Computed values

## AgAu3Al4O8 (space group Imm2, orthorhombic)
LDA results
remark: doubtful: it includes the strain energy of another functional's geometry
ΔHf: -2.26 eV atom⁻¹

## URuAl5 (space group P4/mmm, tetragonal)
optB86b-vdW results
remark: not the ground state
magnetization M: 0.24 μB/atom

## CaAgSb (space group Pnma), +1% biaxial strain in the (001) plane
ωB97X results
calculated VBM–CBM gap: 4.29 eV

## Ti2Mo2C3 (space group R-3m)
PBEsol results
density of electronic states g(E) within roughly 0.2 eV on either side of the Fermi level: 0.505 states/eV per atom

## MgTaCo4Ga2 (space group P4/mmm, tetragonal), +0.75% uniaxial deformation along [110]
r2SCAN results
magnetization M: 0.20 μB/atom

## CuGeF4 (space group C2/c), at 3 GPa
r2SCAN results
cell volume per atom: 12.6 A^3/atom

## Ir7Al3 (space group C2/m, monoclinic), (010) plane strained biaxially by +2%
r2SCAN results
cell volume per atom: 14.2 A^3/atom

## Pd3CoPtNi7 (space group Pmm2, orthorhombic)
PET-OMat-S (machine-learned potential) results
cell volume per atom: 12.5 A^3/atom

## FeCo2Ga3 (space group P4/mmm)
PET-OMat-S (machine-learned potential) results
elastic stiffness coefficient c44: 102.5 GPa
Poisson's ratio (Hill): 0.315
polycrystalline longitudinal sound velocity: 5.553 km/s
vt (polycrystal): 2.884 km/s
elastic-constant Debye temperature TD: 419.7 K

## Ca2TaO3 (space group Immm, orthorhombic), at 12 GPa
PBEsol results
density of electronic states g(E) within roughly 0.2 eV on either side of the Fermi level: 0.345 states/eV per atom

## Rh5Co (space group P4/mmm, tetragonal)
PBEsol+DMFT results
largest long-lived d-shell local moment in the paramagnetic state: 0.903 Bohr magnetons
largest instantaneous d-shell magnetic moment: 1.728 Bohr magnetons
quasiparticle mass enhancement: 1.627

## Ta4Ni3 (space group P6/mmm, hexagonal)
MACE-MPA-0 (machine-learned potential) results
GH: 88.29 GPa
Young's modulus E in the Hill approximation: 232.9 GPa
elastic stiffness coefficient c11: 341.8 GPa
elastic stiffness coefficient c12: 158.1 GPa
elastic stiffness coefficient c13: 136.5 GPa
elastic stiffness coefficient c33: 381.4 GPa

## neptunium monophosphide (space group P63/mmc, hexagonal)
PBEsol results
density of electronic states g(E) within roughly 0.2 eV on either side of the Fermi level: 2.327 states/eV per atom
Fermi-surface average of vF: 1.007 10⁵ m/s
degree of spin polarisation around EF: 80.18 %
largest atomic spin magnetic moment: 3.221 Bohr magnetons
experiment: NpP (NaCl type, Fm-3m): ordered moment 2.3 μB (for Np, larger of two moments in 3+3- structure)

## Pb5CdSeTe5 (space group P3m1, trigonal), (0001) plane strained biaxially by -2.4%
HSE06 results
calculated VBM–CBM gap: 0.69 eV

## zinc-blende GaSb (space group F-43m), -1.6% biaxial strain in the (001) plane
LDA results
lowest Γ-point phonon frequency excluding acoustic modes (imaginary reported as negative): 235.8 cm-1

## In4AlP4Sb (space group Imm2, orthorhombic), at 2 GPa
PBEsol results
remark: doubtful
imaginary part of the refractive index at 589 nm: 0.542